Calculated properties

crystal & case & method & remark & activation barrier from the separately adsorbed reactants [eV] \\
\hline
the reaction Ru(EtCp)(dmpd)* + H* → Ru(EtCp)* + Hdmpd* on Ru(0001) precovered with 10.1 H per nm² & 1.59 nm² cell, Hdmpd: 2,4-dimethyl-1,3-pentadiene, dmpd: 2,4-dimethylpentadienyl & RPBE//rev-vdW-DF2 & the barrier may be too high, as the path starts above the reactants' lowest state; the search may have missed a lower arrangement of the layer; the path may rise further; only an estimate, as no saddle converged & 1.38 \\
reaction NH$_{2}$* + O* → NH* + OH* on the Mo(111) surface & - & RPBE//rev-vdW-DF2 & - & 0.75 \\